Calculated properties

1. otherwise unpassivated GaN(10-10) surface, reaction NH3(g) + Cl* → NH2* + HCl(g) (exchange with a surface group; the molecule's H atom bonds to the surface group's Cl atom, and the rest of the molecule stays on the surface) at a surface Ga atom, H bonded to a neighbouring N, A = 1.32 nm² per cell: rev-vdW-DF2//r²SCAN+rVV10 (remark: not checked against measurements; a higher saddle may lie on the way; the barrier may be largely the molecule's release from another site) activation barrier (from the adsorbed state) 2.71 eV, transition-state energy (relative to the separated reactants) 0.97 eV, reverse barrier (from the adsorbed products) 0.17 eV, overall barrier (largest rise from any state to a later one, desorption included) 3.11 eV
2. monoclinic HfO2 (P21/c, #14), defect pair of an oxygen-site vacancy and substitutional tungsten on the hafnium site, charge -2, spin 1, on the O site with 3 Hf at a mean 2.08 Å, about C1 symmetry, nucleus: O with 2 Hf at 2.03 to 2.14 Å and 1 W at 2.06 Å, 2.06 Å from the atom with the most spin: PBEsol on HSE06 geometries (remark: the ground state is unsure) isotropic ¹⁷O hyperfine coupling a 1.18 MHz, axial ¹⁷O hyperfine coupling b (A∥ = a + 2b) 3.24 MHz, quadrupole coupling eQVzz/h of ¹⁷O -2.09 MHz, net spin on the atom (in its Voronoi cell) 0.126 electrons
3. an O vacancy near the interface of Al-doped HfO2/SiO2 on Si(001), 0.8 Å into the amorphous SiO2 from interface 2, the first interface of SiO2 with HfO2, total charge 0, reaction: Si-Si + H2 → Si-H + H-Si: HISS (remark: one path at one site in one model; an end point may not be fully relaxed; may include a change elsewhere in the stack; the path dips below its end; not checked against measurements) energy of the final state relative to the neutral site alone and H2 in the gas -0.15 eV
4. a-In-Zn-O (cation ratio In:Zn = 1:5), O atom (bonded to 2 In and 2 Zn; 3.59 Å from the defect) at interstitial H (charge -1; as a hydroxyl; nearest metals Zn at 2.5 Å, Zn at 2.5 Å, Zn at 2.6 Å, Zn at 2.7 Å and In at 2.9 Å): DFT-r2SCAN (remark: such values missed their lab check; a learned potential made the glass; it may ionize in a larger cell; metals trap two of the electrons, and in HSE06 such forms are almost never as stable as charge +1; includes a lasting rearrangement of the glass) quadrupole coupling C_Q of ¹⁷O 2.75 MHz, field-gradient asymmetry η 0.34
5. interstitial O near the interface of SiO2 on 4H-SiC(1-100), 0.1 Å into the amorphous SiO2 from interface 2, bonded to 3 Si at charge +2, bonded to 2 Si at charge -2: DFT-HSE06 (remark: one site in one model; a metastable level; its rebonding leaves an atom further out short of a bond; its depth differs with its charge; this method missed its lab check) transition level above valence band of 4H-SiC (-1/-2) 2.80 eV, transition level below conduction band of 4H-SiC (-1/-2) 0.34 eV, transition level above valence band of amorphous SiO2 (-1/-2) 5.29 eV, transition level below conduction band of amorphous SiO2 (-1/-2) 2.18 eV
6. diamond cubic Si (Fd-3m), Sn on Si's site next to interstitial F, net spin 1 μB at charge 0 and 0 μB at charge -1, in a metastable form at charge 0: HSE06 + one-dimensional multiphonon theory (remark: one charge is never the lowest (negative U); from an extrapolated curve; near or past the s-wave limit, so it only shows fast capture; such values missed their lab check badly, and real capture can be far faster) direct multiphonon capture cross-section at 300 K (hole capture at charge -1) 3e-13 cm², direct multiphonon capture cross-section at 150 K (hole capture at charge -1) 4.6e-13 cm², direct multiphonon capture cross-section at 450 K (hole capture at charge -1) 2.2e-13 cm², direct multiphonon capture coefficient at 300 K (hole capture at charge -1) 4.7e-06 cm³/s, activation energy of the capture cross-section near 300 K (hole capture at charge -1) -0.02 eV
7. bixbyite In2O3 (Ia-3), Mo on In's site next to a vacancy of In, charge 0, on the In site with 6 O at 2.18 Å and the In site with 6 O at 2.13 to 2.23 Å, atom: O with 1 Mo at 1.78 Å and 1 In at 2.29 Å, 1.8 Å from the defect: PBEsol ΔSCF on r²SCAN geometries (remark: such values missed their lab check) core-level O 1s binding-energy shift (relative to the perfect crystal) 0.82 eV
8. pristine (001) facet of C54-type TiSi2, surface Ti atom (bonded to 8 Si, and to 5 C of the adsorbate; 0.4 Å above the adsorbate-free surface's top heavy atom) beside intact adsorbed HfCp(NMe2)3, surface coverage 0.64 nm⁻²: r²SCAN+rVV10 (remark: the thin slab distorts; the surface is metastable, as it has a lower form; partly dissociated, with a bond stretched by over 18%; at best metastable, as a reacted form is lower) shortest bond length Ti-Si 2.72 Å, longest bond length Ti-Si 3.03 Å, shortest bond length Ti-C (to the adsorbate) 2.41 Å, longest bond length Ti-C (to the adsorbate) 2.46 Å
9. N3≡Ga• dangling bond near the SiO2/Al0.25Ga0.75N polar-face interfaces, 0.6 Å into the Al0.25Ga0.75N from interface 1, the metal face, (0001), of Al0.25Ga0.75N against SiO2, total charge 0, reaction: Ga-H → bare Ga + H on a nearby anion: DFT-HSE06 (remark: one path at one site in one model; the products have a lower arrangement; not checked against measurements) reverse barrier 0.06 eV, reaction energy (final less initial state) 1.87 eV
10. rutile SnO2 (P42/mnm), Ga on Sn's site next to Nb on Sn's site, charge +1, spin 1/2, about Cs symmetry, nucleus: Sn with 6 O at 2.05 to 2.09 Å, 4.72 Å from the atom with the most spin, mean of 2 alike: DD-PBE0 on HSE06 geometries (remark: the isotropic part lacks core polarization) isotropic ¹¹⁹Sn hyperfine coupling a 19.3 MHz, axial ¹¹⁹Sn hyperfine coupling b (A∥ = a + 2b) -1.11 MHz
11. β-Si3N4(0001) with surface densities of 6.0 nm⁻² for NH2 and 6.0 nm⁻² for NH, band of the bend of NH bonded to two Si (the higher in wavenumber of 2 such; 3 modes per cell) at the reacting site before the step N-H* + HfBr4 → N-HfBr3* + HBr, simulation cell of 1.5 nm²: DFT-PBEsol (remark: not checked against measurements; rough, from few k-points) infrared intensity (per cell, summed over both in-plane directions) 670 km/mol
12. bare GeO2(110) in the rutile structure, ordered monolayer of the alcohol C12H26O (R-OH → RO* + H*, R = dodecyl, H* on a surface anion): rev-vdW-DF2 (remark: this kind of calculation missed its lab check; sensitive to the slab's thickness; at one density or more, protons moved, so the layer isn't quite the equation's product) packing density with the lowest energy per molecule (out of 2.8, 3.74 and 4.2) 2.80 molecules/nm²
13. diamond-cubic Ge, defect pair of a monovacancy and a bismuth substitutional, at the measured lattice, charge 0, spin 1/2, about Cs symmetry, nucleus: Ge with 3 Ge at 2.47 to 2.50 Å, with the most spin, mean of 2 alike: PBEsol on HSE06 geometries (remark: probably depends on the cell's size; sensitive to the k-mesh) net spin on the atom (in its Voronoi cell) 0.114 electrons
14. 4H-SiC, defect pair of substitutional sulfur on the carbon site and substitutional sulfur on the carbon site, 4H polytype, charge +1, spin 1/2, on the hexagonal site of C and the quasi-cubic site of C, about Cs symmetry, nucleus: C with 4 Si at 1.84 to 1.89 Å, 1.84 Å from the atom with the most spin: DFT-HSE06 principal ¹³C hyperfine value (smallest in size) 38.7 MHz, principal ¹³C hyperfine value (middle in size) 39.1 MHz, principal ¹³C hyperfine value (largest in size) 42.8 MHz, core-polarization part of the isotropic ¹³C hyperfine coupling 0.39 MHz
15. V_O with added S near the a-HfO2/a-In2O3 interface, a-In2O3 side of interface 1, d = 2.4 Å: HISS (remark: one site in one model; one charge is only metastable; includes a wider rearrangement of the stack; the same calculation in HSE06 missed its lab check) transition level above valence band of amorphous In2O3 (+4/+3) 3.96 eV
16. cubic CaF2, defect pair of substitutional oxygen on the fluorine site and substitutional oxygen on the fluorine site, lowest formation energy configuration for each q: DFT-HSE06 (remark: the supercell may bias an open shell's anisotropy; not checked against measurements) lowest principal value of the elastic dipole (positive if it expands the crystal) (charge +1, Fermi level at the valence band top) 1.0 eV, middle principal value of the elastic dipole (positive if it expands the crystal) (charge +1, Fermi level at the valence band top) 4.1 eV, highest principal value of the elastic dipole (positive if it expands the crystal) (charge +1, Fermi level at the valence band top) 7.1 eV
17. Pca2₁ HfO2 with Ca on 6.25% and W on 6.25% of the cation sites, zero stress, one Hf28Ca2W2O64 SQS supercell, best unconstrained minimum-energy path found for switching 32 f.u.: HSE06 on r²SCAN+rVV10 geometries (remark: not checked against measurements) switching barrier 26.2 meV per formula unit
18. h-BN (P63/mmc), B on N's site next to Be on B's site, at the measured lattice, charge 0, spin 1/2, about Cs symmetry, nucleus: B with 2 B at 1.59 Å, part of the defect and with the most spin: DFT-HSE06 (remark: in a test radical the isotropic part was over 25% off the all-electron value) principal ¹¹B hyperfine value (smallest in size) 35.7 MHz, principal ¹¹B hyperfine value (middle in size) 36.3 MHz, principal ¹¹B hyperfine value (largest in size) 139 MHz, core-polarization part of the isotropic ¹¹B hyperfine coupling -43.4 MHz
19. A-type La2O3, substitutional lithium on the lanthanum site: DD-RSH-CAM (remark: this charge state isn't settled) distance from the Li atom to its nearest neighbour, O (charge +2) 1.93 Å, displacement of the Li atom from the lattice site (charge +2) 0.75 Å, distance from the Li atom to its nearest neighbour, O (charge +1) 1.95 Å, displacement of the Li atom from the lattice site (charge +1) 0.73 Å, distance from the Li atom to its nearest neighbour, O (charge 0) 1.99 Å, displacement of the Li atom from the lattice site (charge 0) 0.59 Å
20. amorphous SiO2 of ordinary density, built by bond switching, reaction Si-O + HBr → Si-Br + H-O of one molecule with one Si-O bond, at one 1.63 Å bond picked for a low product, with the attacked Si bonded to 4 O, and the leaving O to 2 Si at an angle of 133° to the bond: rev-vdW-DF2 on r²SCAN+rVV10 geometries (remark: barely checked against measurements; the glass is a bond-switching model; probably about 0.2 eV too low, to judge by coupled cluster on molecules) transition-state energy (relative to the free gas and the empty glass) 0.64 eV, activation barrier (from the molecule's lowest state beside the bond) 1.09 eV
21. reaction NiCl2* + SiH3* → NiCl* + SiH3Cl* on Ni/Si-terminated NiSi(010) (axes b < a < c): harmonic transition-state theory on RPBE//rev-vdW-DF2 (remark: a pose with a barely broken bond is lower) log10 of the forward rate constant in s⁻¹ (200 °C, per site at unit coverages) 7.0, log10 of the forward rate constant in s⁻¹ (300 °C, per site at unit coverages) 7.9, log10 of the forward rate constant in s⁻¹ (400 °C, per site at unit coverages) 8.4
22. gaseous ZnCl2(PH3), name: dichloro(phosphine)zinc: binary-encounter-Bethe (BEB) theory on G0W0 levels//ωB97X-D3(BJ) (remark: not checked against measurements) electron energy at the peak of the ionization cross section 71 eV
23. adsorbate-free Ta(110) surface, ordered monolayer of the thiol C12H23F3S (R-SH → RS* + ½ H2, R = 12,12,12-trifluorododecyl), 4.35 molecules/nm², 1 per cell: optB88-vdW on rev-vdW-DF2 geometries (remark: not checked against measurements; noisy by about 0.05 eV) work function of the uncoated surface 4.99 eV
24. zinc-blende SiGe (F-43m), Ag on Si's site, an ordered alloy, charge -1, spin 1, about C3v symmetry, nucleus: Ge with 3 Si at 2.36 to 2.37 Å and 1 Ag at 2.44 Å, 2.44 Å from the atom with the most spin: DFT-HSE06 (remark: the ground state is unsure) net spin on the atom (in its Voronoi cell) 0.009 electrons, net s spin on the atom (in its PAW sphere) -0.004 electrons, net p spin on the atom (in its PAW sphere) -0.001 electrons, net d spin on the atom (in its PAW sphere) 0.005 electrons
25. a-InGaZnO (In:Ga:Zn = 1:1:2), O atom (bonded to 1 In, 1 Ga and 1 Zn; 3.35 Å from the defect) at an O vacancy with one H 2.1 Å away (charge -1; as H on metal; the missing O was bonded to 1 Ga and 3 Zn; the metals nearest to the vacant site are Ga at 1.5 Å, Zn at 1.7 Å, Zn at 1.8 Å, Zn at 2.0 Å and Zn at 3.3 Å): DFT-r2SCAN (remark: such values missed their lab check; a learned potential made the glass; it may ionize in a larger cell; metals trap two of the electrons, and in HSE06 such forms are almost never as stable as charge +1) quadrupole coupling C_Q of ¹⁷O 5.57 MHz, field-gradient asymmetry η 0.48
26. m-ZrO2, defect pair of substitutional silicon on the zirconium site and substitutional silicon on the zirconium site, charge -1, spin 1/2, about C1 symmetry, nucleus: Zr with 7 O at 2.08 to 2.46 Å, with the most spin: PBEsol on HSE06 geometries (remark: not checked against measurements; this charge is never the stable one) quadrupole coupling eQVzz/h of ⁹¹Zr -28.8 MHz
27. surface reaction SiHCl3* → SiHCl2* + Cl* on the (110) face of CsCl-type RuSi with mixed Ru–Si termination and 16.5 preadsorbed Ru per nm², A = 0.97 nm²: harmonic transition-state theory on r²SCAN+rVV10//rev-vdW-DF2 (remark: the same calculation in rev-vdW-DF2 missed its lab check on clean surfaces' barriers; the program warned about an electronic state; the saddle is mainly another motion than the bond's breaking; further bonds break past the saddle) log10 of the reaction probability per collision from the gas (300 °C) 0.0
28. rhombohedral AlLaO3, substitutional manganese on the aluminum site, N↑ − N↓ equivalent to 3 μB at q = +1 and 4 μB at q = 0: DD-r²SCAN transition level above valence band (+1/0) 2.88 eV, transition level below conduction band (+1/0) 3.37 eV
29. H interstitial near the GeO2–Ge(001) interface, 2.5 Å into the Ge from interface 2, bonded to 1 O at charge +1, bonded to 1 Ge at charge -1: TASK (remark: one site in one model; one charge is only metastable; includes a wider rearrangement of the stack; the same calculation in HSE06 missed its lab check) transition level above valence band of Ge (0/-1) -0.01 eV
30. Mo segregant at the N-terminated Ir(111)/TiN(111) coincidence interface, most energetically favourable site, 1 impurity atom per 1.02 nm², cell matching 16:13, misorientation 13.9°, strain on TiN 0.8%/0.8%: DFT-r2SCAN (remark: an idealized interface, with no sites tried inside the TiN) shortest Mo-N distance from the solute 2.09 Å, shortest Mo-Ir distance from the solute 2.60 Å, Bader charge of the Mo solute 1.46 e, Hirshfeld magnetic moment of the Mo solute 0.00 μB, Voronoi volume of the Mo solute 13.3 Å³
31. substitutional nitrogen (N_O) near the interface in an amorphous HfO2-on-InGaZn4O7 stack, both layers amorphous, 2.8 Å into the amorphous HfO2 from interface 2, at a site bonded to 3 Hf + 1 Zn, Fermi level at the VBM of amorphous InGaZn4O7, against N2 molecules and O2 molecules: HISS (remark: one site in one model; includes a wider rearrangement of the stack; not checked against measurements) formation energy (charge +3) -2.03 eV, formation energy (charge +2) -0.15 eV
32. a-Ga-Zn-O (cation ratio Ga:Zn = 1:1), Zn atom (with a share of the trapped electrons; neighbours O at 1.96, 2.08 and 2.09 Å; nearest metal Zn at 2.39 Å; 1.78 Å from the defect) at an O vacancy holding one H (charge -1; as H on metal; the missing O was bonded to 1 Ga and 3 Zn; nearest metals Zn at 1.7 Å, Ga at 1.7 Å, Zn at 1.8 Å, Zn at 2.1 Å and Zn at 3.7 Å): DFT-r2SCAN (remark: such values missed their lab check; a learned potential made the glass; it may ionize in a larger cell; metals trap two of the electrons) quadrupole coupling C_Q of ⁶⁷Zn -20.5 MHz, field-gradient asymmetry η 0.09